DFT results

r2SCAN meta-GGA run on Mg3TiNi4 (P4/mmm) finished: theoretical E_g = 0.00 eV
DFT (PBEsol) run on LaRhGa (101̄0) surface (P6̄2m), 6.1 Å film finished: theoretical E_g = 0.00 eV
rVV10 run on Ta₂Ti₃Pt₃ (Cmmm) finished: theoretical E_g = 0.00 eV
HSE06 hybrid DFT run on Fe6Ge2P (P-62m), (10-10) surface, 10.9 Å film finished: theoretical E_g = 0.00 eV